Simulation summary

1. isolated Nb adatom at the A-type step (square microfacet) of Ir(111): RPBE (remark: the same calculation in r2SCAN+rVV10 missed its lab check on barriers) hop barrier on the terrace at the top of the step 0.489 eV, Ed for hopping along the lower side of the step edge 0.916 eV, E_hop for descent over the step (from the upper edge) 1.018 eV, EES (hopping), descent saddle relative to terrace saddle 0.552 eV, descent saddle-point energy for the exchange mechanism, relative to the upper-edge adsorption site 0.607 eV, excess energy of the exchange-descent transition state over the terrace-diffusion transition state 0.141 eV
2. one Zn adatom at the triangular-microfaceted B step of the Al(111) surface: GGA-PBEsol (remark: the same calculation in r2SCAN+rVV10 missed its lab check on barriers) hop barrier on the terrace at the top of the step 0.085 eV, Ed for hopping along the lower side of the step edge 0.306 eV, E_hop for descent over the step (from the upper edge) 0.089 eV, EES (hopping), descent saddle relative to terrace saddle 0.104 eV, descent saddle-point energy for the exchange mechanism, relative to the upper-edge adsorption site 0.009 eV, excess energy of the exchange-descent transition state over the terrace-diffusion transition state 0.024 eV